First-principles data

When Mn substituting for Ti at the (101) twin boundary in C54 TiSi2 (1.24 solute atoms per nm², with a the shortest axis and c the longest) is calculated with LDA + Landauer transport (remark: the same calculation in r2SCAN missed its lab check on pure metals' clean boundaries; what a magnetic solute adds depends strongly on the functional; the functionals differ on the solute's moment; may not be converged; its magnetic state is unsure), the specific resistance of one spin channel alone (spin up) is 3.00 fΩ m² and the specific resistance of one spin channel alone (spin down) is 3.00 fΩ m².

When (011)-twinned MnP-type NiSi with Si replaced by Co at the twin boundary (number of solute atoms per unit GB area = 1.51 nm⁻²) is calculated with r2SCAN + Landauer transport (remark: this method missed its lab check on pure metals' clean boundaries; the solute hardly binds there; the solute's site lies off the boundary plane; what a magnetic solute adds depends strongly on the functional; may not be converged), the specific resistance of one spin channel alone (spin up) is 4.89 fΩ m² and the specific resistance of one spin channel alone (spin down) is 4.97 fΩ m².

We ran r2SCAN + Landauer transport on Ru at the Σ13 (320)[001] symmetric tilt grain boundary in fcc Cu (substituting for Cu, 4.34 solute atoms per nm²) (remark: this method missed its lab check on pure metals' clean boundaries; what a magnetic solute adds depends strongly on the functional; the functionals differ on the solute's moment; may not be converged) and found that its specific resistance of one spin channel alone (spin up) is 0.663 fΩ m² and its specific resistance of one spin channel alone (spin down) is 1.79 fΩ m².